DFT results

[r2SCAN+rVV10] clean Ru(0001), reaction Si(nPr)(OMe)3 → C6H15O3Si* + H* (by C-H scission; Si(nPr)(OMe)3 = trimethoxy(propyl)silane), 1.01 nm² supercell (remark: this method missed its lab check on barriers): reaction barrier from the adsorbed state = 0.45 eV, transition-state energy relative to the separated reactants = -1.41 eV
[rev-vdW-DF2] reaction MoH((CH3)3CN)2Cl* + H* → Mo((CH3)3CN)2Cl* + H2* on Mo(110) (remark: this method missed its lab check; a ligand is bound by another atom than usual; probably too high; only an estimate, as no saddle converged; further bonds break past the saddle): ETS − EIS, with the reactants adsorbed separately as the initial state = 1.52 eV
[PBEsol] single Cu adatom on a 1-ML pseudomorphic Cu film on Rh(111) (remark: the same calculation in r2SCAN+rVV10 missed its lab check on metal adatoms; the added element's arrangement is assumed): Eb of the adatom relative to the free atom (negative = bound) = -3.293 eV
[rev-vdW-DF2//r2SCAN+rVV10] a-Si₃N₄ with coverages of 4.3 nm⁻² for F and 4.3 nm⁻² for NH, etch step (*N)2SiF2 + COF2(g) → (*N)SiF3 + *N(COF) (COF2 breaking the Si-N back bond; once the site has reacted with 1 HF), 1.16 nm² slab cell, reaction at the Si with starting bonds of 1.58 and 1.58 Å to F and 1.72 and 1.74 Å to N, of which the 1.72 Å one is cleaved (remark: not checked against measurements; its edge-sharing tetrahedra may be unusually reactive; one patch of a glass that a learned potential made; one site of one small amorphous model; the surface is metastable, as it has a lower form): product energy relative to the separated reactants = -1.12 eV
[r2SCAN+rVV10] Ge(100)(2×1) with two Br atoms per dimer (one on each Ge), etch step (*Ge)GeBr3 → *GeBr + GeBr2(g) (GeBr2 leaving; once the site has reacted with 2 Br2), 1.28 nm² surface cell (remark: this method missed its lab check on barriers; includes the strain of a crowded layer; may include the relief of strain in an etched pit; other bonds change too): Ea,rev (from adsorbed products) = 0.91 eV
[HSE06 on r2SCAN geometries] amorphous InGaZnO4, Ga atom (bonded to 5 O; to 6 O without the defect; 2.31 Å from the defect) at an O vacancy (charge 0; the missing O was bonded to 1 In and 3 Ga; nearest metals Ga at 1.8 Å, Ga at 2.3 Å, Ga at 2.3 Å, In at 2.4 Å and Ga at 3.6 Å) (remark: such values missed their lab check; a learned potential made the glass; it may ionize in a larger cell): ⁷¹Ga quadrupole coupling constant (C_Q) = 16.9 MHz
[ωB97X-D3(BJ)] gaseous GeBrI3⁺, doublet, rearranged, cation of: bromotriiodogermane: lowest Hirshfeld spin population on a single I atom = -0.01, maximum Hirshfeld spin population ρs(I) = 0.50
[HSE06 at r2SCAN's lattice] diamond cubic Si (Fd-3m), Zn on Si's site next to interstitial Li, charge -1, C3v symmetry, atom: the defect's Li, with 1 Zn and 9 Si as neighbours: Einstein wavenumber ν̃_E in the stiffest direction with the remaining atoms held fixed (supercell of 64 sites, one k-point) = 431 cm^-1
[r2SCAN+rVV10] amorphous HfO₂ surface with an OH density of 6.7 nm⁻², reaction O-[C3H9Si]* + Hf(NEtMe)4 → O-Hf(NEtMe)3* + [C3H9Si]NEtMe (Hf(NEtMe)4 = tetrakis(ethylmethylamido)hafnium) at a full inhibitor layer of (dimethylamino)trimethylsilane (bound by SiMe3(NMe2) + H* → SiC3H9* + C2H7N; 2.5 per nm²), less one molecule per cell,, 1.19 nm² supercell (remark: one patch of a glass that a learned potential made; other bonds change too): atoms-in-molecules (AIM) charge of the reacting O atom at the transition state = -1.43 e, atoms-in-molecules (AIM) charge of the reacting Si atom at the transition state = 2.95 e, atoms-in-molecules (AIM) charge of the reacting Hf atom at the transition state = 2.47 e, atoms-in-molecules (AIM) charge of the reacting N atom at the transition state = -1.38 e
[r2SCAN] amorphous mixed oxide of indium, gallium and zinc in the atomic proportions 1:1:4, O atom (bonded to 3 Zn; 3.13 Å from the defect) at an O vacancy holding one H (charge -1; as H on metal; the missing O was bonded to 1 In, 1 Ga and 2 Zn; nearest metals Zn at 1.6 Å, In at 1.6 Å, Zn at 2.1 Å, Zn at 2.4 Å and Ga at 2.9 Å) (remark: not checked against measurements; a learned potential made the glass; it may ionize in a larger cell; metals trap two of the electrons, and in HSE06 such forms are almost never as stable as charge +1; without the cell's charged background, about 0.2 eV higher per unit of positive charge; with the core hole its sign may differ): initial-state ΔBE(O 1s) vs. the O mean in the defect-free film = -0.60 eV, defect-induced initial-state shift in the O 1s binding energy of the same atom = -0.13 eV
[PBE0-D3(BJ)//ωB97X-D3(BJ)] gas-phase dissociative ionization e⁻ + MoCp(allyl)(CO) → MoCp(CO) + allyl⁺ + 2 e⁻ (remark: not checked against measurements; a ground state's spin is unsure): 0 K thermochemical limit for the reaction = 11.49 eV
[HISS] vacant Ge site near the interface between a SiO₂ layer and the underlying Si₀.₇₅Ge₀.₂₅(001) held at the in-plane lattice constant of Si, in the Si₀.₇₅Ge₀.₂₅, 6.3 Å away from interface 1, site bonded to 1 germanium and 3 silicon atoms (remark: one site in one model; shallow levels aren't counted; a nearby site is lower; a lower state of another sort isn't counted): equilibrium trap charge state with the Fermi level at Ev of Si₀.₇₅Ge₀.₂₅ = 1 e, stable defect charge state at EF = EC of Si₀.₇₅Ge₀.₂₅ = -2 e
[r2SCAN+rVV10] 5-atom molybdenum cluster supported on α-cristobalite SiO₂(101) with Si-H groups at a coverage of 4.9 nm⁻² (remark: this method missed its lab check; reactions weren't searched for, so a lower one may exist): energy difference E(surface bonds broken) − E(lowest intact form) = -1.89 eV
[PBEsol on rescaled r2SCAN geometries] intermetallic CuAl₂ (I4/mcm), freestanding (110) thin film (t = 1.84 nm), atomic layers: 17, termination: Al on both faces, as-cut spacing to next Al layer: 1.35 Å, adsorbate: ordered H on top face, coverage: 4.9 atoms/nm² (remark: not checked against measurements): adsorption energy per H atom relative to ½ H₂ (negative = bound, no ZPE) = -0.36 eV
[r2SCAN+rVV10] m-ZrO₂ (010) slab in vacuum (P21/c, 6 cation layers), each surface carrying 1 added HCl per 27 Å² (remark: not checked against measurements; sensitive to the arrangement of H): abs(E_vac(top face) − E_vac(bottom face)) = 0.00 eV, shift in bulk-based ionization potential from the bare-slab value (averaged over both surfaces) = 0.29 eV
[transition-state theory on PBEsol with r2SCAN+rVV10's prefactor] single Zn adatom on the Zn(0001) surface (remark: the same calculation in r2SCAN+rVV10 missed its lab check on barriers; only a scale, as the barrier is under 3 kT): adatom hop rate per path along the easy diffusion direction at 25 °C = 3.8e+11 s⁻¹, adatom hop rate per path along the easy diffusion direction at 100 °C = 4.2e+11 s⁻¹, adatom hop rate per path along the easy diffusion direction at 250 °C = 4.7e+11 s⁻¹, adatom hop rate per path along the easy diffusion direction at 400 °C = 5e+11 s⁻¹
[ωB97M-V//ωB97X-D3(BJ)] gaseous CH3CH2CH2CH2CH2CH2CH2CHSH (remark: not checked against measurements): adiabatic electron affinity EA_ad = 0.66 eV
[HSE06] tetragonal (P42/nmc) HfO2 with La on 6.25% of the cation sites and Nb on 6.25% of the cation sites, stress-free, one quasi-random Hf28La2Nb2O64 cell (remark: not checked against measurements; the tetragonal cell is distorted, and is tetragonal only on average): mean electronic dielectric constant = 4.49
[ωB97M-V//ωB97X-D3(BJ)] gas-phase electron-impact dissociative ionization e + SiFBr₃ → SiFBr₂⁺ + Br + 2e (remark: not checked against measurements): 0 K thermochemical limit for the reaction = 11.75 eV
[PBEsol ΔSCF on r2SCAN geometries] wurtzite AlN, native aluminum interstitial (Alᵢ), charge +3, atom: N with 5 Al at 1.87 to 2.15 Å, 2.1 Å from the defect (remark: such values missed their lab check): N 1s XPS chemical shift relative to the defect-free host = 2.22 eV
[PBEsol ΔSCF on r2SCAN+rVV10 geometries] Ir(111) with a quarter monolayer of O adsorbed at fcc hollows in a (2×2) pattern, C atom (bonded to 3 F and C) of intact adsorbed CF3COOH, adsorption density 0.98 nm⁻² (remark: its lab check passed, but had no case like this; at best metastable, as a reacted form is lower; a bond of the surface opens): BE(C 1s) relative to the Fermi edge with single-line experimental calibration = 290.97 eV
[scalar-relativistic r2SCAN] an isolated pair of neutral Mn and In atoms, lowest electronic state found: energy of the highest occupied orbital at an internuclear distance of 0.3 Å = -5.17 eV, energy of the highest occupied orbital at an internuclear distance of 0.35 Å = -5.92 eV, energy of the highest occupied orbital at an internuclear distance of 0.4 Å = -5.95 eV, energy of the highest occupied orbital at an internuclear distance of 0.45 Å = -5.78 eV, energy of the highest occupied orbital at an internuclear distance of 0.5 Å = -5.86 eV, energy of the highest occupied orbital at an internuclear distance of 0.6 Å = -4.61 eV
[DD-r2SCAN] 4H-CSi (P6₃mc), silicon-vacancy-assisted migration of silicon-site selenium, path: the lowest for long-range travel within one plane, charge +1 (remark: a rival form or path lies close; the supercell may bias an open shell's anisotropy; not checked against measurements): rate of change of the diffusion barrier with equibiaxial tensile strain in the (001) plane = -342 meV/%, min. dE_m/dε over orientations (uniaxial stress ∥ [100], tensile ε > 0) = -193 meV/%, upper limit over orientations of the slope of hopping barrier versus tensile strain, uniaxial loading along [100] = -31 meV/%
[HSE06] Nb_W defect in a free-standing WSi₂N₄ monolayer (remark: not checked against measurements): E_f(q=0), references bcc Nb and bcc W = -0.29 eV